DFT results

## ZrSn2S4 [Pbam, no. 55]
r2SCAN+rVV10 results
shear modulus: 12 GPa
Young's modulus: 30 GPa

## Mn4FeGe3 [P6_322, no. 182]
r²SCAN results
shear modulus: 59 GPa
Young's modulus: 150 GPa

## BaTh31 [Pm-3m, no. 221]
GGA-PBEsol results
shear modulus: 44 GPa
Young's modulus: 105 GPa

## NaSrAu2In2 [Pmn2_1, no. 31]
r²SCAN results
shear modulus: 18 GPa
Young's modulus: 49 GPa